DFT-r2SCAN gives N₄SiSnZn₂ in I-4 a distance to the next valence band of 0.58 eV.